Computed values

We ran rVV10 on NaSbOCl4 (C2/m) and found that its mean distance d_avg of the 2 nearest atoms from the Sb site is 1.955 angstrom.